## TiScBa2O6 (Fm-3m, #225)
MACE-MPA-0 (machine-learned potential) results
bulk modulus: 139 GPa

## Rh4Cu2Ag3 (Immm)
PET-OMAD-S (machine-learned potential) results
bulk modulus: 179 GPa

## In2ZnSc (Cmcm, #63)
PBEsol results
bulk modulus: 74 GPa

## ReRb2Br6 (Fm-3m, #225)
PBEsol results
remark: not the ground state
bulk modulus: 13 GPa

## Al4La3Ge2 (C2/m, #12)
PBEsol results
bulk modulus: 74 GPa

## SnAl3Zn4Ca2 (C222, #21)
MACE-MPA-0 (machine-learned potential) results
bulk modulus: 53 GPa

## RhLuNaSb (Imm2, #44)
SevenNet-0 (machine-learned potential) results
bulk modulus: 88 GPa

## PtPd2CoSe6 (R-3, #148)
PBEsol results
bulk modulus: 81 GPa